Simulation summary

crystal & space group & functional & ΔE$_f$ [eV per atom] \\
\hline
BiGe$_4$Te$_5$ & R$\bar{3}$m & r²SCAN & 0.0 \\
Ir$_2$SnY$_2$ & P4/mbm & r2SCAN+rVV10 & -0.7 \\